First-principles data

crystal & symmetry & case & method & remark & result \\
\hline
gaseous NbH⁺ & - & quartet, cation of: niobium monohydride & ωB97X-D3(BJ) & - & interatomic distance d(Nb-H) 1.726 Å \\
third transition state in the aqueous cleavage of the Si-N bond of SiCl(OH)2-NHSiH3 (a cluster model of nitride with leftover Cl) by H3PO4 & - & 3 further explicit waters, etchant at 1 mol/L, associative path; at this point: Si-N breaks & ωB97M-V/SMD//B3LYP-D4 & - & Wiberg bond index (WBI) for the Si-N bond to the departing group 0.11; IAO partial charge of the central Si 1.77 e; leaving N atom charge (IAO) -1.00 e \\
ruthenium monoaluminide(111) slab & Pm-3m, no. 221 & 15.5 Å slab, with a stepped cut in a cell of 4.22 × 7.30 Å, for the Ru atom 1.24 Å below the outermost atom & r2SCAN & r2SCAN probably overstates the clean faces' magnetism & Bader charge -1.38 e; closest Ru-Al contact 2.587 Å; magnetic moment on the atom 0.71 μ_B \\
gas-phase dissociation TiCl2(NMe2) → TiCl2 + NMe2 & - & - & ωB97M-V//ωB97X-D3(BJ) & not checked against measurements; unsure, as CCSD(T) disagrees & bond dissociation energy at 0 K 3.35 eV \\
aluminium & Fm-3m, no. 225 & Ru_Al-N_i pair, 108-site supercell, 3.45 Å apart, sharing 2 host neighbours, N beside 4 Al & r2SCAN & not checked against measurements; may not be converged with the k-mesh & binding energy E_b (positive values indicate an attractive interaction) -0.016 eV \\
3C-carborundum & - & iron-on-carbon substitution, neutral, Fe relaxed off the site, like an interstitial beside a vacancy, 1e20 defects/cm³ & HSE06 (partly with r2SCAN force constants) + T-matrix and Boltzmann transport & the same calculation in r2SCAN missed its lab check; from a small supercell, whose images affect the defect strongly & average phonon-defect scattering rate at 2 THz due to force-constant changes only 0.50 ns⁻¹; average phonon-defect scattering rate at 3 THz due to force-constant changes only 3.9 ns⁻¹; average phonon-defect scattering rate at 4 THz due to force-constant changes only 33 ns⁻¹; average phonon-defect scattering rate at 6 THz due to force-constant changes only 78 ns⁻¹; average phonon-defect scattering rate at 8 THz due to force-constant changes only 130 ns⁻¹; average phonon-defect scattering rate at 12 THz due to force-constant changes only 130 ns⁻¹ \\
NH3(ads) on Rh(111) with an initial acetylacetonate coverage of 1.9 per nm² & - & 1.57 nm² cell, acac: acetylacetonate & optB88-vdW//rev-vdW-DF2 & the same calculation in rev-vdW-DF2 missed its lab check on clean surfaces & binding energy to the surface (negative if bound) -1.29 eV \\
free-standing (111) slab of polar orthorhombic (Pca21) ZrO2 with 4 cation layers & - & polar axis c, with 4 H2O taken up on each face and 1 × (H⁺ taken off on the positive face and H⁺ added on the negative face) per 46 Å² cell & PBEsol on r2SCAN+rVV10 geometries & not checked against measurements; some molecules are loosely bound and turn easily; sensitive to the arrangement of H & E_vac at the face with positive polarisation charge referenced to E_vac at the face with negative polarisation charge 0.78 eV \\
electron-impact production of Cl⁺ from gaseous VCl with neutral V and 2 free electrons in the final state & - & - & CCSD(T)//ωB97X-D3(BJ) & not checked against measurements; a ground state's spin is unsure & minimum energy thermochemically required for the reaction at 0 K 17.04 eV \\
bare α-Al2O3(0001) & - & ordered monolayer of the thiol C11H24OS (R-SH → RS* + H*, R = 11-hydroxyundecyl, H* on a surface anion), 3.41 molecules per nm², 2 per cell & rev-vdW-DF2 & - & number of gauche defects in the tails 0 per cell; mean molecule–substrate bond count 1 per molecule; average S(molecule)–Al(surface) bond distance 2.23 Å \\
interstitial fluorine in amorphous indium gallium oxide (In:Ga = 1:5) & - & at a site where it rests at charge -1 as a fluoride ion, with F bonded to Ga at 1.86 Å, Ga at 2.16 Å, Fermi level at the conduction band minimum, against ½F2 & HSE06 & a learned potential made the glass; not checked against measurements; one site in one model & formation energy in charge state -1 -3.16 eV \\
Be-doped monoclinic HfO2 (P21/c) with Be on 3.12% of cation sites and charge-compensating vacancies on 1.56% of O sites & - & clamped to the polar phase's (001) plane at -2% biaxial strain, in its own lowest orientation, one quasi-random Hf31BeO63 cell & r2SCAN+rVV10 & not checked against measurements & calculated band gap (counting any defect levels) 4.21 eV \\
α-quartz silicon(IV) oxide & P3221, no. 154 & complex of a hydrogen interstitial and an arsenic-on-silicon substitution, charge +1, spin 1/2, about C1 symmetry & DD-PBE0 on HSE06 geometries & this charge is never the stable one & integrated spin density summed over all As sites 0.42 electrons; integrated spin density summed over all H sites 0.01 electrons; integrated spin density summed over all O sites 0.56 electrons; integrated spin density summed over all Si sites 0.01 electrons \\
gaseous HfHCl & - & name: chlorohydridohafnium & ωB97X-D3(BJ) & - & q_Hirshfeld(Hf) 0.42 e; q_Hirshfeld(H) -0.20 e; q_Hirshfeld(Cl) -0.22 e \\
TiB2 & P6/mmm & Ag on Ti's site & optB86b-vdW on r2SCAN geometries & not checked against measurements; may not be converged with the cell's size & dissolution energy of Ag with elemental bulk Ag and Ti as reference states 6.73 eV \\
InF3 (01-12) surface & - & ligand transfer F* + AlCl(CH3)2 → CH3* + AlFCl(CH3), which hands CH3 to a top In atom (originally bonded to 6 F), 1.17 nm² cell & RPBE//r2SCAN+rVV10 & not checked against measurements & energy of adsorption before the reaction step (negative if bound) -1.20 eV; ΔE_r from isolated reactants to desorbed products -0.48 eV; energy of the adsorbed product state with respect to the separated reactants -0.89 eV; energy change on desorption of the gaseous product 0.41 eV \\
AlH2Cp adsorbed on Al/Rh-terminated RhAl(110) & - & - & r2SCAN+rVV10//rev-vdW-DF2 & the same calculation in rev-vdW-DF2 missed its lab check on binding energies; some starts fell apart, so it may be short-lived & adsorption free energy in the harmonic approximation at 200 °C and 10 Pa -2.36 eV; adsorption free energy in the harmonic approximation at 300 °C and 10 Pa -2.06 eV; adsorption free energy in the harmonic approximation at 400 °C and 10 Pa -1.76 eV \\
extra N atom at an interstitial site in an Pt(111)/a-HfO2/Pt(111) sandwich & - & 0.9 Å from the electrode's outer plane at interface 1, 9.9×10¹³ per cm² & HSE06 & one site in one model; run without spin & Bader charge transfer from defect to electrode, in electrons gained by the electrode -0.90; Bader charge of the N atom -0.92 e \\
one Cu adatom on 4% biaxially tensile-strained free-standing monolayer 1H-MoS2 with two S vacancies, one on each face, as near as they can be & - & - & RPBE on r2SCAN+rVV10 geometries & not checked against measurements; leaving the opening costs more & cross-layer diffusion barrier starting at the landing site 1.36 eV \\
bare cobalt(0001) & - & full inhibitor layer of acetic acid (bound by AcOH → C2H3O2* + ½ H2), 1.47 nm² cell, 6.8 molecules per nm² & RPBE//r2SCAN+rVV10 & r2SCAN+rVV10 missed its lab check on layers' densities and losses & layer-averaged reaction energy per molecule 0.24 eV; reaction energy for re-adsorption of the most weakly bound molecule 1.12 eV \\
a-Si3N4 with 4.3 NH2/nm² and 4.3 NH/nm² & - & reaction [C6H5S]* + MoCl5 → Cl* + [C6H5S]MoCl4 at a full inhibitor layer of benzenethiol (bound by PhSH + NH2* → C6H5S* + NH3; 3.4 per nm²), 1.16 nm² cell, gas at 10 Pa & transition-state theory on optB88-vdW//r2SCAN+rVV10 & not checked against measurements; from a constrained structure, not a true saddle; its edge-sharing tetrahedra may be unusually reactive; one patch of a glass that a learned potential made; the slab has a lower form; with estimated vibrations & base-10 logarithm of the per-site net rate in s⁻¹ at 250 °C, assuming no competing reactions -7.5; base-10 logarithm of the per-site net rate in s⁻¹ at 400 °C, assuming no competing reactions -6.3; base-10 logarithm of the per-site net rate in s⁻¹ at 550 °C, assuming no competing reactions -5.5 \\
a-InGaZnO (In:Ga:Zn = 1:3:6) & - & O atom (bonded to 2 Ga and 1 Zn; 3.11 Å from the defect) at an O vacancy holding one H (charge -1; as H on metal; the missing O was bonded to 2 Ga and 1 Zn; nearest metals Ga at 1.8 Å, Zn at 2.0 Å, Ga at 2.4 Å, Zn at 2.5 Å and Zn at 3.1 Å) & LAK on r2SCAN geometries & such values missed their lab check; a learned potential made the glass; it may ionize in a larger cell; metals trap two of the electrons, and in HSE06 such forms are almost never as stable as charge +1 & electric quadrupole coupling constant C_Q of the O-17 nucleus 4.80 MHz \\
aluminium nitride & - & V_N, charge +3, no free-carrier scattering, averaged over directions & r2SCAN + T-matrix and Boltzmann transport & this method missed its lab check on dopants that give free carriers; the defect's scattering is probably a little low; a lower structure may have been missed; this charge state may not be the stable one & number density of defects degrading the 300 K lattice thermal conductivity by 10% 4.2e+18 per cm³; number density of defects degrading the 300 K lattice thermal conductivity by 50% 6e+19 per cm³ \\
gas-phase dissociation VO(OiPr) → VO + OiPr & - & - & ωB97M-V//ωB97X-D3(BJ) & not checked against measurements & bond dissociation energy at 0 K 4.09 eV \\
a-InGaZnO (In:Ga:Zn = 2:2:1) & - & O atom (bonded to 2 Ga and 1 Zn; 3.95 Å from the defect) at interstitial H (charge +1; as a hydroxyl; nearest metals Zn at 2.4 Å, Zn at 2.6 Å, In at 2.7 Å, In at 2.7 Å and In at 2.8 Å) & r2SCAN & such values missed their lab check; a learned potential made the glass & electric quadrupole coupling constant C_Q of the O-17 nucleus 6.39 MHz; EFG asymmetry parameter η 0.44 \\
Σ53 (950)[001] symmetric tilt grain boundary in fcc Cu & - & - & PBEsol + Landauer transport & the same calculation in r2SCAN missed its lab check & specific resistance 0.136 fΩ m²; average reflection probability R 13.6 %; ballistic Landauer conductance per unit area 1.003 ×10¹⁵ S/m² \\
gaseous WSF & - & name: fluorosulfidotungsten & ωB97M-V without VV10//ωB97X-D3(BJ) & - & permanent dipole moment (PDM) 1.52 D \\
gas-phase DEA channel CF3CN + e⁻ → CF3 + CN⁻ & - & parent molecule: trifluoroacetonitrile & r2SCAN-D4//ωB97X-D3(BJ) & not checked against measurements & minimum energy thermochemically required for the reaction at 0 K 0.84 eV \\
gaseous GaMe2(CH2Ph)⁺ & - & doublet, cation of: (benzyl)dimethylgallium & ωB97X-D3(BJ) & - & q_Hirshfeld(Ga) 0.61 e; sum of Hirshfeld atomic charges within each CH3 ligand -0.04 e; Hirshfeld charge on the benzyl ligand 0.48 e; Hirshfeld spin on Ga 0.10; Hirshfeld ρ_s per Me ligand 0.02; Hirshfeld spin population on the benzyl ligand 0.85 \\
OH⁻-induced splitting of the Si–N bond of the water-solvated silicon nitride cluster Si(OH)3-NH2 & - & no further explicit waters, etchant at 1 mol/L, associative path & ωB97M-V/SMD//B3LYP-D4 & this method missed its lab check; in ωB97M-V/SMD it lies below a neighboring minimum, so is no barrier from that side; with so few waters the separated reactants lie too high, so the etchant seems too reactive & G(TS2) − G(separated reactants) for the Si–N bond-breaking step at 25 °C -21.5 kJ/mol \\
HfZrO4 & Pc & interstitial N, polar orthorhombic phase, Hf and Zr in alternate (001) planes, charge -2, spin 1/2, about C1 symmetry, nucleus: Zr with 7 O at 2.08 to 2.49 Å and 1 N at 2.27 Å, 2.27 Å from the atom with the most spin & DD-PBE0 on HSE06 geometries & this charge is never the stable one; the isotropic part is numerically unsure by about 3 MHz; the isotropic part lacks core polarization & ⁹¹Zr isotropic hyperfine coupling constant 9.82 MHz \\
TiI3(ads) on Al3Ti(110) with Al termination & - & - & rev-vdW-DF2 & this method missed its lab check & binding energy to the surface (negative if bound) -3.04 eV; ΔE_f (vs. Ti(s), HI(g), H2(g)) -5.44 eV \\